{"formula": "(010)-oriented 180° domain boundary in polar orthorhombic HfO2, space group Pca2_1", "case": "-3% a-axis and 0% b-axis strain transverse to the polar axis, tetragonal pattern maintained, polar layers half a cell out of registry", "xc": "r2SCAN+rVV10", "remark": "not checked against measurements", "calculated band gap (of a single domain, on the supercell's k-mesh) [eV]": 4.93, "calculated band gap (with the walls, on the supercell's k-mesh) [eV]": 4.87, "valence band edge relative to a single domain's [eV]": 0.05, "conduction band edge relative to a single domain's [eV]": -0.01}
{"formula": "amorphous WO3, OH coverage 4.1 nm⁻² (native WOx model)", "case": "reaction hexyne → C6H9* + H* (by C-H scission; hexyne = 3-hexyne), 1.46 nm² supercell, gas pressure 10 Pa", "xc": "transition-state theory on r2SCAN+rVV10", "remark": "this method missed its lab check on sticking probabilities; a lower path may exist; a spin crossing wasn't calculated; its electronic state is in doubt; one patch of a glass that a learned potential made; with estimated vibrations", "log10 of the prefactor of the reaction from the adsorbed state in s⁻¹ (250 °C)": 12.2, "log10 of the rate constant of the reaction from the adsorbed state in s⁻¹ (250 °C)": -5.6}